Calculated properties

| Compound | Space group | Case | Method | ΔEf [eV per atom] |
|---|---|---|---|---|
| ZnSnAsP | #81 | superlattice with a 2 + 2 repeat | GGA-PBEsol | -0.16 |